Computed values

an extra Mo atom in amorphous SiO2, mean over cells' lowest sites by r2SCAN+rVV10 on r2SCAN geometries (remark: not checked against measurements; a learned potential made the glass) -> (3+/2+) defect level above the top of the valence band 0.13 eV, (2+/+) defect level above the top of the valence band 2.30 eV, (+/0) defect level above the top of the valence band 3.57 eV
amorphous SiBCN with 8% H (modelled as Si28B24N54C8H10), one Ar atom, at one cell's bottleneck, in a ring of 3 Si, 4 B, 1 C and 6 N atoms, centred 1.37 Å from the nearest atom of the undisturbed glass, closest contact Ar to H 2.17 Å by r2SCAN on r2SCAN+rVV10 geometries (remark: not checked against measurements; the glass is a bond-switching model) -> permeation energy barrier ΔE_perm (top of the easiest pathway through the glass, with the free gas as zero) 2.65 eV, migration energy E_m (deepest site to the peak of the lowest-barrier path across the glass) 2.76 eV
gas-phase reaction Ga(SMe)3 → Ga(SMe)2 + SMe by a collision-limit estimate on r2SCAN-D4//PBE0-D3(BJ) (remark: not checked against measurements) -> log10 of the upper limit to the high-pressure-limit rate constant (s⁻¹) at 200 °C -15.0, log10 of the upper limit to the high-pressure-limit rate constant (s⁻¹) at 300 °C -9.0, log10 of the upper limit to the high-pressure-limit rate constant (s⁻¹) at 400 °C -4.7
hydroxylated m-ZrO2(-111) with 4.5 bridging OH/nm², reaction EtOH → OEt* + H* (by O-H scission; EtOH = ethanol), 1.33 nm² surface unit cell, gas-phase pressure of 10 Pa by transition-state theory on r2SCAN+rVV10 (remark: this method missed its lab check on sticking probabilities; a lower path may exist; includes a rearrangement of the surface; the product can fall back, so it assumes a further step that takes 1 s; with estimated vibrations) -> log10(r_net / s⁻¹) per site at 150 °C, competing reactions neglected -4.5, log10(r_net / s⁻¹) per site at 250 °C, competing reactions neglected -3.9, log10(r_net / s⁻¹) per site at 350 °C, competing reactions neglected -5.0, log10(r_net / s⁻¹) per site at 450 °C, competing reactions neglected -6.0
gas-phase reaction SiCl2(NMe3) → SiCl2 + NMe3 by a collision-limit estimate on r2SCAN-D4//PBE0-D3(BJ) (remark: not checked against measurements) -> log10 of the upper limit to the high-pressure-limit rate constant (s⁻¹) at 200 °C 5.8, log10 of the upper limit to the high-pressure-limit rate constant (s⁻¹) at 300 °C 8.0, log10 of the upper limit to the high-pressure-limit rate constant (s⁻¹) at 400 °C 9.5
an isolated pair of neutral Mg and Zn atoms, lowest electronic state found, classical scattering by the repulsive part of the potential, by centre-of-mass energy by scalar-relativistic MP2 (remark: not checked against measurements) -> elastic momentum-transfer cross section Q_m at 100 eV 2.90 Å², elastic momentum-transfer cross section Q_m at 300 eV 1.71 Å², elastic momentum-transfer cross section Q_m at 1000 eV 0.823 Å², elastic momentum-transfer cross section Q_m at 3000 eV 0.377 Å²
oxygen–phosphorus neutral-atom pair in isolation, vs. E_cm, classical scattering on the repulsive part of V(r), lowest state found by scalar-relativistic LDA (remark: not checked against measurements) -> elastic momentum-transfer cross section Q_m at 100 eV 1.99 Å², elastic momentum-transfer cross section Q_m at 300 eV 1.11 Å², elastic momentum-transfer cross section Q_m at 1000 eV 0.460 Å², elastic momentum-transfer cross section Q_m at 3000 eV 0.183 Å²
ruthenium (0001) bearing a complete H adlayer in the fcc positions, intact adsorbed NH, adsorbed at an areal density of 0.99/nm² by r2SCAN on r2SCAN+rVV10 geometries (remark: at best metastable, as a reacted form is lower; a bond of the surface opens) -> Φ (with adsorbate) 4.64 eV
the gas-phase dissociation RuClBr2 → RuClBr + Br by B2GP-PLYP-D3(BJ)//ωB97X-D3(BJ) (remark: not checked against measurements) -> D_0 2.05 eV
hydroxylated anatase TiO2(001) slab with 4.7 terminally bound OH per nm² of surface, Ti atom (in Cl2HOTi; bonded to O and 2 Cl, and to 2 O of the surface) of the adsorbed product of the step O-TiCl3* + H2O → O-TiCl2(OH)* + HCl (earlier: TiCl4 binds at O-H and loses Cl as HCl), adsorbed at an areal density of 0.78/nm² by r2SCAN+rVV10 (remark: the real surface's full reconstruction is left out; the product may have lower forms) -> bond distance R(Ti–O) 1.95 Å, smallest bond length d(Ti–Cl) 2.21 Å, longest Ti–Cl bond length 2.26 Å, shortest adsorbate–surface Ti–O distance 1.80 Å, max. Ti-O bond length (adsorbate-substrate) 1.96 Å, Δz above the uppermost heavy atom of the adsorbate-free surface 0.8 Å
reaction CH3NC(CH3)NCH2* + O* → CH3NC(CH3)NCH* + OH* on the Ni(111) surface by r2SCAN+rVV10//rev-vdW-DF2 (remark: the same calculation in rev-vdW-DF2 missed its lab check) -> reaction barrier referenced to the separately adsorbed reactants 1.21 eV
2H-WSe2, Ni interstitial, chemical potentials referenced to the elemental phases by rev-vdW-DF2 with HSE06 band edges (remark: a lower state may be missing; not checked against measurements) -> formation energy (E_F = E_g/2) 1.12 eV, equilibrium charge state for a mid-gap Fermi level 0.00 e
amorphous ternary oxide containing gallium and zinc in a mole ratio of 1 to 1, O atom (neighbours Ga at 1.84 Å (which has 4 O), Ga at 1.87 Å (3 O), Zn at 2.03 Å (4 O); 3.14 Å from the defect) at an O vacancy holding one H (charge 0; as H on metal; the missing O was bonded to 2 Ga and 1 Zn; nearest metals Ga at 1.9 Å, Ga at 1.9 Å, Zn at 2.0 Å, Ga at 3.6 Å and Ga at 3.6 Å) by HSE06 on r2SCAN geometries (remark: not checked against measurements; a learned potential made the glass; it may ionize in a larger cell; this form is never the stable one in HSE06) -> A_iso(¹⁷O) -103 MHz, principal ¹⁷O HFCC (smallest in magnitude) -89.0 MHz, principal value of A(¹⁷O) with the second-largest magnitude -91.0 MHz, largest-magnitude principal value of the ¹⁷O hyperfine tensor -129 MHz
antipolar Pbca phase of HfO2 with Ca substituted on 3.12% of the cation sites and 1.56% of the O sites vacant for charge compensation, epitaxially strained to the (111) plane of the polar phase at -2% biaxial strain, in its own lowest-energy orientation, single Hf31CaO63 SQS by PBEsol (remark: not checked against measurements) -> energy difference from the polar Pca2_1 film, E − E_film(Pca2_1) -21.6 meV per formula unit
gas-phase reaction InMe2(SiH3) → InMe2 + SiH3 by r2SCAN-D4//PBE0-D3(BJ) (remark: not checked against measurements) -> ΔH_diss(298 K) of the bond 240.2 kJ/mol
hexagonal GaN, Zr–vacancy pair moving on the Ga sublattice, path: the lowest for long-range travel, charge -2 by HSE06 (remark: a rival form or path lies close; not checked against measurements) -> lowest principal component of the activation elastic dipole tensor, transition state minus the orientation average of the ground state (positive if the crystal expands) -3.3 eV, intermediate principal component of the activation elastic dipole, saddle point minus orientation-averaged ground state (positive if it expands the crystal) 1.4 eV, largest principal value of the saddle-point elastic dipole tensor relative to the orientationally averaged ground-state dipole tensor (positive for lattice expansion) 15.3 eV